| formula | system | method | remark | desorption energy of both gaseous products [eV] |
|---|---|---|---|---|
| amorphous SiO2 functionalized with Si-CH3 at 4.1 groups per nm² | etch step (*O)2Si(CH3)2 + HF(g) + HF(g) → (*O)2SiF(CH3) + CH4(g) + HF(g) (HF replacing CH3, with a second HF as the proton's relay), Si site, starting coordination 2 O (1.64, 1.65 Å) + 2 C (1.84, 1.85 Å), rupture of the 1.85 Å bond, lateral cell area 1.45 nm² | rev-vdW-DF2//r2SCAN+rVV10 | not checked against measurements; a better way to the gas may need less; may include the release of crowding strain; one patch of a glass that a learned potential made; one site of one small amorphous model | 0.50 |